{"formula": "VReFe4", "sg": "F-43m", "case": "-2% biaxial strain in the (001) plane", "xc": "r2SCAN meta-GGA", "remark": "doubtful", "total magnetic moment per atom [μB/atom]": 1.4}
{"formula": "CrTe", "sg": "I-4m2, No. 119", "xc": "r2SCAN-L", "remark": "not the ground state", "total magnetic moment per atom [μB/atom]": 0.0, "observed": "CrTe (NiAs type, P63/mmc): saturation moment per atom = 1.23 μB"}
{"formula": "V2Sn2S3Se5", "sg": "P3m1, No. 156", "case": "ferromagnetic order", "xc": "DFT-LDA", "total magnetic moment per atom [μB/atom]": 0.2}
{"formula": "Cr2VNb2N5", "sg": "P-1, No. 2", "case": "atomic ordering with C2/m symmetry", "xc": "HSE06 hybrid DFT", "total magnetic moment per atom [μB/atom]": 0.6}
{"formula": "W3VS8", "sg": "P-6m2", "xc": "BEEF-vdW", "total magnetic moment per atom [μB/atom]": 0.1}
{"formula": "Ta2MoO6", "sg": "P-31m, No. 162", "xc": "HSE06 hybrid DFT", "total magnetic moment per atom [μB/atom]": 0.4}
{"formula": "Ru4Co2PdNi", "sg": "Amm2, No. 38", "case": "same cell size and shape as Fe4Co2PdNi", "xc": "DFT (PBEsol)", "total magnetic moment per atom [μB/atom]": 0.3}
{"formula": "V4WIn3", "sg": "P4/mmm, No. 123", "xc": "r2SCAN meta-GGA", "remark": "doubtful", "total magnetic moment per atom [μB/atom]": 0.5}